Simulation summary

Formula, Symmetry, System, Functional, Volume [Å³/atom]
Cs2CdPbBr6 (cesium cadmium lead bromide), No. 123, +1.5% (100) biaxial strain, DFT-LDA, 36.0
LaPbAlTiO6, P42/mmc, -, r2SCAN meta-GGA, 11.5
Ti2CS2, No. 139, -0.5% (001) biaxial strain, optB88-vdW, 17.7
InNbS4 (indium niobium sulfide), No. 166, -, DFT-LDA, 19.4